Within optB88-vdW//r²SCAN+rVV10, the reaction Mo(CO)6 → Mo(CO)5* + CO on a-Ta2O5 slab with 4.7 surface OH per nm² (1.27 nm² cell) (remark: r2SCAN+rVV10 missed its lab check on barriers; one patch of a glass that a learned potential made; the slab has a lower form) is found to have an activation barrier (from the adsorbed state) of 1.26 eV and a transition-state energy (relative to the separated reactants) of 0.35 eV.
Within rev-vdW-DF2, the reaction CH3CH(CH3)NC(CH3)NC(CH2)CH2* → CH3CH(CH2)NC(CH3)NC(CH2)CH2* + H* on Cu(111) (remark: not checked against measurements) is found to have a reaction energy (each species adsorbed separately) of 0.74 eV.
a 3-layer stack of WSe2 in AbA CaC AbA stacking (sites lettered from the bottom, anions in capitals) was studied in HSE06-D3(BJ) on r²SCAN+rVV10 geometries (remark: not checked against measurements), where its electrostatic potential step (vacuum above minus below) equals 0.0 mV and its out-of-plane 2D polarization (positive upward) equals 0.000 pC/m.
The B_i-N_i defect pair in Al [Fm-3m, #225] (108-site supercell, 3.27 Å apart, sharing 1 host neighbour, B beside 6 Al, N beside 4 Al) was studied in r2SCAN meta-GGA (remark: not checked against measurements), where its binding energy (positive if they attract) equals 0.278 eV.
A C atom (bonded to H, 2 C and La; one of 12 alike) of intact adsorbed La(iPrCp)3 on OH-terminated α-cristobalite SiO2(101) bearing 4.9 single Si–OH groups per square nanometer (coverage 0.61 per nm²) was studied in r²SCAN ΔSCF on r²SCAN+rVV10 geometries (remark: not checked against measurements; less sure, as electrons probably drifted into a level that the hole pulls down), where its core-level C 1s binding-energy shift (relative to C bonded to H, 2 C and La in gaseous La(iPrCp)3, 1.41, 1.42 and 2.85 Å from its heavy neighbours) equals -0.46 eV and its final-state (screening) part of the C 1s shift (relative to C bonded to H, 2 C and La in gaseous La(iPrCp)3, 1.41, 1.42 and 2.85 Å from its heavy neighbours) equals -0.57 eV.
The reaction B-N + H2O → B-OH + H-N of one molecule with one B-N bond in a-SiBCN containing 8 at.% H (Si28B24N54C8H10 cell) (at one 1.45 Å bond picked for a low transition state, with the attacked B bonded to 3 N, and the leaving N to 1 H and 2 B at angles of 104° and 118° to the bond, with the molecule beside it, before it reacts) was studied in r²SCAN+rVV10 (remark: the glass is a bond-switching model; other bonds change too), where its Bader charge of the attacked B equals 2.28 e, its Bader charge of the leaving N equals -2.01 e, its Bader charge of the molecule's O equals -1.37 e and its Bader charge of the transferred H equals 0.66 e.
interfacial P at coincident Mo(110)/Ru(0001) (one solute atom per 1.05 nm², matched at 15:16 surface cells, rotated by 24.7°, Ru strained by 3% and 0.9%) was studied in r2SCAN meta-GGA (remark: this method missed its lab check; an idealized interface, with no sites tried inside the Ru), where its Rice-Wang change in the work of separation per solute atom (negative if embrittling) (solute on the Ru fracture surface) equals -1.30 eV and its change in the work of separation per area (solute on the Ru fracture surface) equals -0.20 J/m².
cyclo[CCH(O)CH2CH2CCHCH2CH2] adsorbed on Rh(111) was studied in optB88-vdW//rev-vdW-DF2 (remark: the same calculation in rev-vdW-DF2 missed its lab check), where its formation energy (against H2O(g), CH4(g) and H2(g)) equals 7.16 eV.
Within PBE0-D3(BJ)//ωB97X-D3(BJ), gaseous SF5Cl (name: chloropentafluorosulfur) (remark: not checked against measurements) is found to have a vertical ionization energy of 12.59 eV, a vertical electron affinity of 0.87 eV and an anion vertical detachment energy of 4.36 eV.
Within RPBE on rescaled r²SCAN geometries, an interstitial fluorine atom in TiAl intermetallic [P4/mmm, #123] (under 1 bar each of HF and H2, if no compound forms) (remark: not checked against measurements; run without spin, though r2SCAN would give the crystal moments) is found to have a log10 of the solubility in F atoms per host atom (100 °C) of -21.0, a log10 of the solubility in F atoms per host atom (400 °C) of -13.8 and a log10 of the solubility in F atoms per host atom (800 °C) of -10.3.
Within r²SCAN-D4//PBE0-D3(BJ), the gas-phase reaction Si(OMe)3(StBu) → Si(OMe)3(SH) + Me2C=CH2 (remark: not checked against measurements) is found to have a reaction enthalpy at 298 K of 75.9 kJ/mol.
Within LAK on r²SCAN geometries, an H atom (of a hydroxyl; nearest O at 1.021 and 1.56 Å; its O has Ga at 1.90 Å (which has 4 O), Ga at 1.97 Å (6 O)) at interstitial H (charge -1; as a hydroxyl; nearest metals Ga at 2.4 Å, Ga at 2.5 Å, Zn at 2.5 Å, Zn at 2.7 Å and In at 2.9 Å) in low-density amorphous InGaZnO4 (5.53 g/cm³) (remark: such values missed their lab check, which had only other elements; a learned potential made the glass; metals trap two of the electrons, and in HSE06 such forms are almost never as stable as charge +1; includes a lasting rearrangement of the glass) is found to have a quadrupole coupling C_Q of ²H of 0.145 MHz and a field-gradient asymmetry η of 0.19.
Within RPBE//rev-vdW-DF2, cleavage of RhH(PF3)4* into RhH(PF3)3* and PF3* on MnP-type RhSi(011) terminated by Si (axis convention b < a < c) (remark: this method puts whole depositions too far uphill) is found to have a reaction energy (each species adsorbed separately) of -1.55 eV.
Within LAK on r²SCAN geometries, an O atom (bonded to 4 In; 3.60 Å from the defect) at an O vacancy (charge 0; the missing O was bonded to 3 In and 1 Ga; nearest metals In at 1.7 Å, In at 2.0 Å, Ga at 2.2 Å, In at 2.7 Å and Ga at 3.3 Å) in a-InGaO (In:Ga = 2:1) (remark: such values missed their lab check; a learned potential made the glass; includes a lasting rearrangement of the glass) is found to have a quadrupole coupling C_Q of ¹⁷O of 2.01 MHz.
Within rev-vdW-DF2 on r²SCAN+rVV10 geometries, single Co atom on freestanding 1T-PtSe2 monolayer with two Se vacancies at nearest sites on opposite faces (remark: not checked against measurements; leaving the opening costs more) is found to have a barrier to pass through the sheet from where it lands of 0.80 eV.
Lithium substituting for aluminum in aluminum nitride (AlN) (in its lowest form at each charge) was studied in r2SCAN meta-GGA (remark: not checked against measurements), where its relaxation volume (charge -2, Fermi level at the valence band top) equals 3.8 Å³, its relaxation volume (charge -2, Fermi level at the conduction band bottom) equals -9.7 Å³, its slope of the formation energy with tensile biaxial strain in the (001) plane (charge -2, Fermi level at the valence band top) equals -308 meV/% and its slope of the formation energy with tensile strain under uniaxial stress along [100] (charge -2, Fermi level at the valence band top) equals -110 meV/%.
The extrinsic Frank partial in C [Fd-3m, #227] (Burgers vector 1/3⟨111⟩, line along ⟨110⟩, fault plane (111), core structure: 5/7 ring, with every atom fourfold, dipole array with cores 13 Å apart) was studied in r2SCAN meta-GGA (remark: not checked against measurements), where its shortest C-C bond (at the core) equals 1.44 Å and its longest C-C bond (at the core) equals 1.80 Å.
An O atom (bonded to 3 Ga; 3.80 Å from the defect) at an O vacancy (charge +2; the missing O was bonded to 3 Ga; nearest metals Ga at 2.4 Å, Ga at 2.4 Å, Ga at 3.0 Å, Ga at 3.2 Å and Ga at 3.5 Å) in amorphous Ga2O3 was studied in r2SCAN meta-GGA (remark: not checked against measurements; a learned potential made the glass; includes a lasting rearrangement of the glass; without the cell's charged background, about 0.2 eV higher per unit of positive charge; with the core hole its sign may differ), where its initial-state O 1s binding-energy shift (relative to its element's mean in the defect-free film) equals 0.43 eV and its initial-state O 1s binding-energy shift (relative to the same atom without the defect) equals 0.01 eV.
An In atom (bonded to 5 O; 3.17 Å from the defect) at an O vacancy (charge +2; the missing O was bonded to 3 In; nearest metals In at 2.1 Å, In at 2.2 Å, In at 2.3 Å, In at 3.2 Å and In at 3.3 Å) in amorphous In-Ga-Zn-O (In:Ga:Zn = 3:1:1) was studied in LAK on r²SCAN geometries (remark: such values missed their lab check, which had only other elements; a learned potential made the glass), where its quadrupole coupling C_Q of ¹¹⁵In equals 195 MHz.
Within r²SCAN+rVV10, AlEt3 adsorbed on a free monolayer of MoS2, with one top S in 16 missing (coverage 0.72 per nm², intact) is found to have a net Bader charge on the adsorbate of 0.03 e and a vacuum level shift on adsorption of 0.18 eV.
Within r2SCAN meta-GGA, hydrogen substituting for oxygen in bixbyite In2O3 (charge +1) is found to have a distance from H to In (the nearest In) of 2.06 Å, a distance from H to In (the 2nd nearest In) of 2.17 Å, a distance from H to In (the 3rd nearest In) of 2.46 Å and a distance from H to In (the 4th nearest In) of 2.51 Å.
Interstitial H next to interstitial O in HfZrO4 [Pc] (polar orthorhombic phase, Hf and Zr in alternate (001) planes, charge +1, at a 3-fold site of O, C1 symmetry, atom: the defect's H, with 1 O and 1 Hf as neighbours) was studied in r2SCAN meta-GGA, where its on-site force constant (stiffest axis, with all other atoms held) equals 45.9 eV/Å², its on-site force constant (middle axis, with all other atoms held) equals 3.14 eV/Å², its on-site force constant (softest axis, with all other atoms held) equals 2.27 eV/Å² and its harmonic zero-point energy with H less that with D equals 92 meV.
Within scalar-relativistic ωB97M-V, a free pair of neutral hydrogen and scandium atoms (lowest electronic state found, relative to the separate atoms) (remark: not checked against measurements) is found to have an interaction energy (0.6 Å apart) of 39.31 eV, an interaction energy (0.7 Å apart) of 23.32 eV, an interaction energy (0.8 Å apart) of 14.20 eV, an interaction energy (0.9 Å apart) of 8.591 eV, an interaction energy (1 Å apart) of 4.895 eV and an interaction energy (1.1 Å apart) of 2.356 eV.
A free-standing (111) nanofilm (thickness 1.33 nm) of Ir [Fm-3m, #225] (6 atomic layers, 300 K, current along [10-1]) was studied in PBEsol on rescaled r²SCAN geometries (remark: not checked against measurements), where its ballistic conductance per width (Fermi level shifted by -0.2 eV) equals 31.8 G₀/nm, its ballistic conductance per width (Fermi level shifted by -0.1 eV) equals 31.6 G₀/nm, its ballistic conductance per width (Fermi level shifted by +0.1 eV) equals 31.7 G₀/nm and its ballistic conductance per width (Fermi level shifted by +0.2 eV) equals 29.7 G₀/nm.